Relaxed structures from a DFT study of Pb on Au's site at the coherent twin boundary on (111) in Au (Fm-3m)

They can include metastable forms, forms that only their symmetry keeps from distorting, and reference structures, such as a clean host or a free molecule. Many lattices were held, and may come from another functional. Learned potentials proposed many of the starting structures, and made any amorphous part.

A periodic cell with the fault and a point defect at one site (167 Au and 1 Pb atoms), relaxed in r2SCAN:
168
Lattice="8.7537 -5.054 0 0 10.108 0 0 0 33.4169" pbc="T T T"
Au 5.812 -3.355 2.301
Au 7.293 -0.852 2.335
Au 1.461 -0.843 2.311
Au 4.369 -0.836 2.335
Au 0 1.687 2.311
Au 2.942 1.699 2.301
Au 5.845 1.688 2.335
Au 1.461 4.202 2.335
Au 4.384 4.218 2.335
Au 7.293 4.211 2.311
Au 0 6.711 2.301
Au 2.909 6.742 2.335
Au 7.26 -4.192 4.657
Au 2.893 -1.67 4.733
Au 5.812 -1.678 4.712
Au 7.301 0.818 4.712
Au 1.494 0.862 4.657
Au 4.395 0.859 4.712
Au 0 3.34 4.733
Au 2.942 3.376 4.712
Au 5.861 3.384 4.733
Au 1.453 5.872 4.712
Au 4.359 5.913 4.712
Au 0 8.383 4.657
Au 4.355 -2.514 7.132
Au 7.241 -2.481 7.132
Pb 0 0 7.132
Au 2.985 0.024 7.132
Au 5.836 0 7.132
Au 4.399 2.54 7.132
Au 7.282 2.457 7.132
Au 1.513 2.573 7.132
Au 0 5.028 7.132
Au 2.918 5.054 7.132
Au 5.769 5.078 7.132
Au 1.472 7.511 7.132
Au 2.893 -1.67 9.53
Au 0 3.34 9.53
Au 5.861 3.384 9.53
Au 7.26 -4.192 9.607
Au 5.812 -1.678 9.551
Au 7.301 0.818 9.551
Au 1.494 0.862 9.607
Au 4.395 0.859 9.551
Au 2.942 3.376 9.551
Au 1.453 5.872 9.551
Au 4.359 5.913 9.551
Au 0 8.383 9.607
Au 7.293 -0.852 11.929
Au 4.369 -0.836 11.929
Au 5.845 1.688 11.929
Au 1.461 4.202 11.929
Au 4.384 4.218 11.929
Au 2.909 6.742 11.929
Au 5.812 -3.355 11.962
Au 1.461 -0.843 11.953
Au 0 1.687 11.953
Au 2.942 1.699 11.962
Au 7.293 4.211 11.953
Au 0 6.711 11.962
Au 4.367 -2.521 14.324
Au 7.292 -2.527 14.321
Au 0 0 14.328
Au 2.919 0.002 14.321
Au 5.836 0 14.311
Au 1.461 2.527 14.321
Au 4.387 2.533 14.324
Au 7.296 2.525 14.321
Au 0 5.043 14.324
Au 2.918 5.054 14.311
Au 5.834 5.056 14.321
Au 1.458 7.579 14.321
Au 7.294 -4.211 16.701
Au 2.916 -1.683 16.699
Au 5.836 -1.684 16.695
Au 1.46 0.843 16.701
Au 4.378 0.842 16.695
Au 7.294 0.842 16.695
Au 0 3.367 16.699
Au 2.918 3.37 16.695
Au 5.838 3.371 16.699
Au 1.46 5.896 16.695
Au 4.376 5.896 16.695
Au 0 8.422 16.701
Au 5.834 -3.368 19.075
Au 1.459 -0.842 19.077
Au 4.377 -0.842 19.074
Au 7.295 -0.842 19.074
Au 0 1.685 19.077
Au 2.919 1.685 19.075
Au 5.836 1.684 19.074
Au 1.459 4.212 19.074
Au 4.377 4.212 19.074
Au 7.295 4.212 19.077
Au 0 6.737 19.075
Au 2.918 6.738 19.074
Au 4.376 -2.527 21.453
Au 7.294 -2.527 21.451
Au 0 0 21.455
Au 2.918 0 21.451
Au 5.836 0 21.45
Au 1.459 2.527 21.451
Au 4.377 2.527 21.453
Au 7.295 2.527 21.451
Au 0 5.053 21.453
Au 2.918 5.054 21.45
Au 5.836 5.054 21.451
Au 1.459 7.581 21.451
Au 7.293 -4.21 23.84
Au 2.916 -1.684 23.84
Au 5.836 -1.684 23.84
Au 1.461 0.843 23.84
Au 4.378 0.842 23.84
Au 7.294 0.842 23.84
Au 0 3.367 23.84
Au 2.918 3.37 23.84
Au 5.838 3.37 23.84
Au 1.46 5.896 23.84
Au 4.376 5.896 23.84
Au 0 8.421 23.84
Au 4.376 -2.527 26.228
Au 7.294 -2.527 26.229
Au 0 0 26.225
Au 2.918 0 26.229
Au 5.836 0 26.23
Au 1.459 2.527 26.229
Au 4.377 2.527 26.228
Au 7.295 2.527 26.229
Au 0 5.053 26.228
Au 2.918 5.054 26.23
Au 5.836 5.054 26.229
Au 1.459 7.581 26.229
Au 5.834 -3.368 28.606
Au 1.459 -0.842 28.604
Au 4.377 -0.842 28.607
Au 7.295 -0.842 28.607
Au 0 1.685 28.604
Au 2.919 1.685 28.606
Au 5.836 1.684 28.607
Au 1.459 4.212 28.607
Au 4.377 4.212 28.607
Au 7.295 4.212 28.604
Au 0 6.737 28.606
Au 2.918 6.738 28.607
Au 7.294 -4.211 30.98
Au 2.916 -1.683 30.982
Au 5.836 -1.684 30.986
Au 1.46 0.843 30.98
Au 4.378 0.842 30.986
Au 7.294 0.842 30.986
Au 0 3.367 30.982
Au 2.918 3.37 30.986
Au 5.838 3.371 30.982
Au 1.46 5.896 30.986
Au 4.376 5.896 30.986
Au 0 8.422 30.98
Au 4.367 -2.521 33.357
Au 7.292 -2.527 33.36
Au 0 0 33.353
Au 2.919 0.002 33.36
Au 5.836 0 33.369
Au 1.461 2.527 33.36
Au 4.387 2.533 33.357
Au 7.296 2.525 33.36
Au 0 5.043 33.357
Au 2.918 5.054 33.369
Au 5.834 5.056 33.36
Au 1.458 7.579 33.36

A periodic cell with the fault and a point defect at one site (167 Au and 1 Pb atoms), relaxed in r2SCAN:
168
Lattice="8.7537 -5.054 0 0 10.108 0 0 0 33.4169" pbc="T T T"
Au 5.822 -3.358 2.329
Au 8.72 -3.35 2.275
Au 4.361 -0.833 2.343
Au 7.278 -0.836 2.329
Au 2.951 1.704 2.275
Au 5.85 1.696 2.329
Au 1.459 4.193 2.343
Au 4.394 4.218 2.329
Au 7.311 4.221 2.343
Au 0.003 6.721 2.329
Au 2.915 6.721 2.329
Au 1.459 9.227 2.275
Au 5.835 -1.684 4.736
Au 8.721 -1.632 4.738
Au 4.439 0.844 4.738
Au 7.295 0.842 4.736
Au 8.724 3.315 4.738
Au 2.95 3.422 4.738
Au 5.837 3.37 4.736
Au 1.459 5.895 4.736
Au 4.377 5.896 4.736
Au 7.233 5.898 4.738
Au 2.948 8.369 4.738
Pb 1.459 0.842 4.751
Au 7.31 -2.536 7.146
Au 4.362 2.518 7.146
Au 1.459 7.598 7.146
Au 4.393 -2.535 7.154
Au 2.956 -0.022 7.216
Au 5.851 -0.01 7.154
Au 7.278 2.519 7.154
Au 1.459 2.571 7.216
Au 5.821 5.044 7.154
Au 8.715 5.032 7.216
Au 0.002 5.072 7.154
Au 2.916 5.072 7.154
Au 5.832 -1.682 9.546
Au 5.84 3.372 9.546
Au 1.459 5.892 9.546
Au 7.283 -4.204 9.568
Au 8.741 -1.678 9.568
Au 1.459 0.842 9.561
Au 4.389 0.85 9.568
Au 7.295 0.842 9.552
Au 2.931 3.376 9.568
Au 4.377 5.896 9.552
Au 0 8.409 9.568
Au 2.917 8.409 9.568
Au 5.832 -3.365 11.936
Au 1.459 -0.842 11.935
Au 4.376 -0.842 11.935
Au 7.289 -0.841 11.936
Au 0.001 1.684 11.935
Au 2.917 1.684 11.935
Au 5.84 1.689 11.936
Au 1.459 4.21 11.935
Au 4.383 4.213 11.936
Au 7.296 4.212 11.935
Au 0.002 6.733 11.936
Au 2.916 6.733 11.936
Au 4.375 -2.527 14.313
Au 7.296 -2.528 14.312
Au 0 0 14.314
Au 2.918 0 14.314
Au 5.835 0.001 14.313
Au 1.459 2.527 14.314
Au 4.376 2.526 14.312
Au 7.296 2.527 14.313
Au -0.001 5.052 14.313
Au 2.918 5.052 14.313
Au 5.837 5.055 14.313
Au 1.459 7.582 14.312
Au 7.295 -4.211 16.691
Au 2.918 -1.685 16.691
Au 5.836 -1.685 16.688
Au 1.459 0.842 16.691
Au 4.377 0.843 16.691
Au 7.295 0.842 16.69
Au 0 3.369 16.691
Au 2.918 3.369 16.691
Au 5.836 3.369 16.688
Au 1.459 5.896 16.688
Au 4.377 5.896 16.69
Au 0 8.423 16.691
Au 5.836 -3.369 19.068
Au 1.459 -0.842 19.069
Au 4.377 -0.842 19.068
Au 7.295 -0.843 19.068
Au 0 1.685 19.069
Au 2.918 1.685 19.069
Au 5.836 1.685 19.068
Au 1.459 4.212 19.068
Au 4.377 4.211 19.068
Au 7.295 4.212 19.068
Au 0 6.739 19.068
Au 2.918 6.739 19.068
Au 7.295 -2.527 21.445
Au 2.919 -0.001 21.445
Au 5.836 0.001 21.445
Au 8.753 0 21.445
Au 1.459 2.528 21.445
Au 4.377 2.527 21.445
Au 7.295 2.526 21.445
Au 2.919 5.054 21.445
Au 5.836 5.055 21.445
Au 8.753 5.053 21.445
Au 1.459 7.581 21.445
Au 4.376 7.58 21.445
Au 7.295 -4.212 23.835
Au 2.918 -1.684 23.835
Au 5.836 -1.685 23.834
Au 1.459 0.842 23.83
Au 4.377 0.842 23.835
Au 7.295 0.842 23.835
Au 0 3.369 23.835
Au 2.918 3.369 23.835
Au 5.836 3.369 23.834
Au 1.459 5.896 23.834
Au 4.377 5.896 23.835
Au 0 8.423 23.835
Au 4.377 -2.527 26.223
Au 7.294 -2.527 26.223
Au 0 0 26.221
Au 2.918 0 26.221
Au 5.836 0 26.223
Au 1.459 2.527 26.221
Au 4.378 2.527 26.223
Au 7.295 2.527 26.223
Au 0 5.054 26.223
Au 2.918 5.054 26.223
Au 5.836 5.054 26.223
Au 1.459 7.58 26.223
Au 5.836 -3.37 28.602
Au 8.753 -3.369 28.598
Au 4.375 -0.841 28.598
Au 7.295 -0.842 28.602
Au 2.919 1.685 28.598
Au 5.836 1.684 28.602
Au 1.459 4.209 28.598
Au 4.377 4.212 28.602
Au 7.297 4.213 28.598
Au 0 6.739 28.602
Au 2.918 6.739 28.602
Au 1.459 9.264 28.598
Au 7.293 -4.21 30.977
Au 5.827 -1.68 30.974
Au 8.752 -1.684 30.977
Au 1.459 0.842 30.971
Au 4.378 0.844 30.977
Au 7.295 0.842 30.983
Au 2.92 3.37 30.977
Au 5.845 3.374 30.974
Au 1.459 5.886 30.974
Au 4.377 5.896 30.983
Au 0.001 8.421 30.977
Au 2.917 8.421 30.977
Au 7.273 -2.515 33.336
Au 2.92 -0.001 33.345
Au 1.459 2.529 33.345
Au 4.398 2.539 33.336
Au 8.752 5.053 33.345
Au 1.459 7.556 33.336
Au 5.831 0.005 33.366
Au 8.752 -0.007 33.366
Au 7.302 2.529 33.366
Au 2.92 5.047 33.366
Au 5.841 5.059 33.366
Au 4.37 7.583 33.366

A periodic cell with the fault and a point defect at one site (167 Au and 1 Pb atoms), relaxed in r2SCAN:
168
Lattice="8.7537 -5.054 0 0 10.108 0 0 0 33.4169" pbc="T T T"
Au 5.836 -3.369 2.354
Au 8.694 -3.37 2.354
Au 4.407 -0.894 2.354
Au 7.295 -0.843 2.354
Pb 2.918 1.685 2.355
Au 5.896 1.684 2.354
Au 7.294 4.211 2.354
Au 1.429 4.264 2.354
Au 4.406 4.264 2.354
Au 0 6.739 2.354
Au 2.918 6.739 2.354
Au 1.429 9.214 2.354
Au 2.918 -1.664 4.745
Au 0.018 3.359 4.745
Au 5.818 3.359 4.745
Au 5.855 -1.692 4.759
Au 1.423 0.822 4.816
Au 4.413 0.822 4.816
Au 7.311 0.829 4.759
Au 2.918 3.411 4.816
Au 8.734 3.362 4.759
Au 1.463 5.917 4.759
Au 4.373 5.917 4.759
Au 7.279 5.883 4.759
Au 4.38 -2.517 7.146
Au 7.302 -2.535 7.146
Au 7.288 2.519 7.146
Au 0.01 5.052 7.146
Au 5.826 5.052 7.146
Au 1.456 7.591 7.146
Au 2.918 0 7.17
Au 5.861 -0.014 7.18
Au 1.459 2.527 7.17
Au 4.377 2.527 7.17
Au 8.729 5.04 7.18
Au 2.918 5.083 7.18
Au 7.29 -4.21 9.549
Au 5.837 -1.69 9.549
Au 8.751 -1.683 9.542
Au 1.457 0.841 9.548
Au 4.378 0.841 9.548
Au 7.299 0.844 9.549
Au 2.918 3.371 9.548
Au 5.839 3.371 9.542
Au 1.455 5.899 9.549
Au 4.381 5.899 9.549
Au -0.001 8.418 9.549
Au 2.918 8.42 9.542
Au 5.836 -3.369 11.926
Au 1.459 -0.842 11.922
Au 4.376 -0.842 11.922
Au 7.295 -0.843 11.923
Au 0.001 1.685 11.922
Au 2.918 1.685 11.924
Au 5.835 1.685 11.922
Au 1.459 4.211 11.922
Au 4.377 4.211 11.922
Au 7.294 4.211 11.923
Au 0 6.739 11.926
Au 2.918 6.739 11.923
Au 4.377 -2.527 14.302
Au 7.295 -2.527 14.302
Au 0.001 0 14.301
Au 2.918 0 14.302
Au 5.835 0 14.301
Au 1.459 2.527 14.302
Au 4.377 2.527 14.302
Au 7.295 2.527 14.302
Au 0 5.054 14.302
Au 2.918 5.053 14.301
Au 5.836 5.054 14.302
Au 1.459 7.581 14.302
Au 7.295 -4.211 16.68
Au 2.918 -1.684 16.681
Au 5.836 -1.685 16.68
Au 1.459 0.842 16.681
Au 4.377 0.842 16.681
Au 7.295 0.843 16.68
Au 0.001 3.369 16.681
Au 2.918 3.369 16.681
Au 5.835 3.369 16.681
Au 1.459 5.896 16.68
Au 4.377 5.896 16.68
Au 0 8.423 16.68
Au 5.836 -3.369 19.061
Au 1.459 -0.843 19.061
Au 4.377 -0.843 19.061
Au 7.295 -0.842 19.061
Au 0 1.685 19.061
Au 2.918 1.685 19.061
Au 5.836 1.685 19.061
Au 1.459 4.212 19.061
Au 4.377 4.212 19.061
Au 7.295 4.212 19.061
Au 0 6.739 19.061
Au 2.918 6.739 19.061
Au 4.377 -2.527 21.442
Au 7.295 -2.528 21.442
Au 0 0 21.441
Au 2.918 -0.001 21.44
Au 5.836 0 21.441
Au 1.458 2.527 21.44
Au 4.378 2.527 21.44
Au 7.295 2.526 21.442
Au 0 5.054 21.442
Au 2.918 5.054 21.441
Au 5.835 5.054 21.442
Au 1.458 7.581 21.442
Au 7.295 -4.211 23.833
Au 2.918 -1.685 23.832
Au 5.836 -1.685 23.833
Au 1.459 0.842 23.829
Au 4.377 0.842 23.829
Au 7.295 0.843 23.833
Au -0.001 3.37 23.832
Au 2.918 3.369 23.829
Au 5.836 3.37 23.832
Au 1.459 5.896 23.833
Au 4.377 5.896 23.833
Au 0 8.423 23.833
Au 4.377 -2.528 26.224
Au 7.294 -2.527 26.224
Au 0.003 0.002 26.22
Au 2.918 -0.002 26.219
Au 5.833 0.002 26.22
Au 1.458 2.528 26.219
Au 4.378 2.528 26.219
Au 7.296 2.527 26.224
Au 0 5.055 26.224
Au 2.918 5.051 26.22
Au 5.836 5.055 26.224
Au 1.458 7.58 26.224
Au 5.836 -3.369 28.608
Au 8.751 -3.367 28.598
Au 4.376 -0.846 28.598
Au 7.284 -0.836 28.596
Au 2.918 1.685 28.59
Au 5.838 1.687 28.598
Au 1.456 4.212 28.598
Au 4.38 4.212 28.598
Au 7.306 4.218 28.596
Au 0 6.739 28.608
Au 2.918 6.726 28.596
Au 1.46 9.262 28.598
Au 7.301 -4.205 30.99
Au 5.827 -1.682 30.99
Au 8.73 -1.671 30.956
Au 1.457 0.841 30.963
Au 4.379 0.841 30.963
Au 7.288 0.849 30.99
Au 2.918 3.371 30.963
Au 5.86 3.383 30.956
Au 1.457 5.888 30.99
Au 4.379 5.888 30.99
Au 0.009 8.426 30.99
Au 2.918 8.396 30.956
Au 2.918 -0.04 33.307
Au 1.424 2.547 33.307
Au 4.411 2.547 33.307
Au 7.28 -2.514 33.367
Au 0.018 0.01 33.38
Au 5.818 0.01 33.38
Au 8.735 0.006 33.367
Au 7.31 2.54 33.367
Au 2.918 5.033 33.38
Au 5.855 5.06 33.367
Au 1.463 7.561 33.367
Au 4.373 7.561 33.367

A periodic cell with the fault and a point defect at one site (167 Au and 1 Pb atoms), relaxed in r2SCAN:
168
Lattice="8.7537 -5.054 0 0 10.108 0 0 0 33.4169" pbc="T T T"
Au 5.851 -3.378 2.364
Au 1.494 -0.863 2.435
Au 4.391 -0.854 2.377
Au 7.298 -0.824 2.377
Au 0 1.725 2.435
Au 2.903 1.676 2.364
Au 5.819 1.678 2.377
Au 1.456 4.23 2.377
Au 4.363 4.2 2.377
Au 7.259 4.191 2.435
Au 2.935 6.732 2.377
Au 0 6.756 2.364
Au 7.292 -4.21 4.778
Au 2.94 -1.698 4.788
Au 5.843 -1.686 4.757
Au 1.461 0.844 4.778
Au 4.372 0.837 4.757
Au 7.293 0.849 4.757
Au 0 3.395 4.788
Au 2.911 3.368 4.757
Au 5.813 3.356 4.788
Au 1.461 5.903 4.757
Au 4.382 5.891 4.757
Au 0 8.421 4.778
Au 4.385 -2.532 7.16
Au 7.296 -2.525 7.157
Au 0 0 7.163
Au 2.919 -0.001 7.157
Au 5.836 0 7.151
Au 1.458 2.529 7.157
Au 4.369 2.522 7.16
Au 7.293 2.527 7.157
Au 0 5.064 7.16
Au 2.918 5.054 7.151
Au 5.835 5.052 7.157
Au 1.461 7.581 7.157
Au 7.294 -4.211 9.546
Au 2.918 -1.685 9.543
Au 5.838 -1.684 9.545
Au 1.46 0.843 9.546
Au 4.377 0.84 9.545
Au 7.293 0.843 9.545
Au 0 3.37 9.543
Au 2.916 3.37 9.545
Au 5.835 3.369 9.543
Au 1.461 5.897 9.545
Au 4.377 5.894 9.545
Au 0 8.422 9.546
Au 5.835 -3.369 11.923
Au 1.459 -0.843 11.922
Au 4.377 -0.843 11.922
Au 7.295 -0.842 11.922
Au 0 1.685 11.922
Au 2.919 1.685 11.923
Au 5.836 1.685 11.922
Au 1.459 4.212 11.922
Au 4.377 4.211 11.922
Au 7.294 4.211 11.922
Au 0 6.738 11.923
Au 2.918 6.739 11.922
Au 4.377 -2.527 14.302
Au 7.295 -2.528 14.3
Au 0 0 14.301
Au 2.917 0 14.3
Au 5.836 0 14.299
Au 1.459 2.526 14.3
Au 4.377 2.527 14.302
Au 7.295 2.527 14.3
Au 0 5.054 14.302
Au 2.918 5.054 14.299
Au 5.836 5.054 14.3
Au 1.459 7.581 14.3
Au 7.294 -4.211 16.678
Au 2.917 -1.684 16.678
Au 5.837 -1.684 16.678
Au 1.46 0.843 16.678
Au 4.377 0.841 16.678
Au 7.294 0.843 16.678
Au 0 3.369 16.678
Au 2.917 3.37 16.678
Au 5.836 3.37 16.678
Au 1.46 5.897 16.678
Au 4.377 5.895 16.678
Au 0 8.422 16.678
Au 5.836 -3.369 19.055
Au 1.459 -0.842 19.056
Au 4.377 -0.842 19.056
Au 7.295 -0.842 19.056
Au 0 1.684 19.056
Au 2.918 1.684 19.055
Au 5.836 1.685 19.056
Au 1.459 4.212 19.056
Au 4.377 4.212 19.056
Au 7.295 4.212 19.056
Au 0 6.739 19.055
Au 2.918 6.739 19.056
Au 4.377 -2.527 21.435
Au 7.294 -2.526 21.432
Au 0 0 21.433
Au 2.919 0 21.432
Au 5.836 0 21.435
Au 1.459 2.528 21.432
Au 4.377 2.527 21.435
Au 7.295 2.526 21.432
Au 0 5.054 21.435
Au 2.918 5.054 21.435
Au 5.835 5.054 21.432
Au 1.459 7.58 21.432
Au 7.294 -4.211 23.82
Au 2.916 -1.683 23.82
Au 5.836 -1.684 23.824
Au 1.46 0.843 23.82
Au 4.377 0.842 23.824
Au 7.294 0.843 23.824
Au 0 3.367 23.82
Au 2.917 3.37 23.824
Au 5.838 3.371 23.82
Au 1.459 5.897 23.824
Au 4.377 5.896 23.824
Au 0 8.422 23.82
Au 4.368 -2.522 26.207
Au 7.293 -2.526 26.21
Au 0 0 26.205
Au 2.92 0.001 26.21
Au 5.836 0 26.216
Au 1.461 2.528 26.21
Au 4.386 2.532 26.207
Au 7.295 2.525 26.21
Au 0 5.044 26.207
Au 2.918 5.054 26.216
Au 5.834 5.055 26.21
Au 1.459 7.579 26.21
Au 5.814 -3.357 28.568
Au 1.461 -0.844 28.576
Au 4.372 -0.837 28.599
Au 7.293 -0.849 28.599
Au 0 1.688 28.576
Au 2.94 1.697 28.568
Au 5.843 1.686 28.599
Au 1.461 4.205 28.599
Au 4.382 4.217 28.599
Au 7.292 4.21 28.576
Au 0 6.713 28.568
Au 2.911 6.74 28.599
Au 7.26 -4.192 30.921
Au 1.494 0.862 30.921
Au 0 8.383 30.921
Au 2.903 -1.676 30.992
Au 5.819 -1.678 30.979
Au 7.298 0.825 30.979
Au 4.391 0.854 30.979
Au 0 3.352 30.992
Au 2.935 3.376 30.979
Au 5.851 3.378 30.992
Au 1.456 5.879 30.979
Au 4.363 5.908 30.979
Au 4.377 -2.527 33.386
Au 7.264 -2.474 33.386
Pb 0 0 33.387
Au 2.979 0 33.386
Au 5.836 0 33.386
Au 4.377 2.527 33.386
Au 7.264 2.474 33.386
Au 1.49 2.58 33.386
Au 0 5.054 33.386
Au 2.918 5.054 33.386
Au 5.774 5.054 33.386
Au 1.49 7.528 33.386
